First-principles data

Co (P63/mmc), cleavage through a sheet of Ag on Co sites in the (0001) plane, 4.78 Ag per nm² or 1 per 4 primitive cells of the plane, neutral cell, cut between atomic planes 1.98 Å apart by DFT (PBEsol) (remark: not checked against measurements) -> change in the rigid work of separation per Ag atom (from the pure crystal's) -0.87 eV, peak traction (in rigid separation) 32.2 GPa, relative change in the peak traction (from the pure crystal's) -11.3 %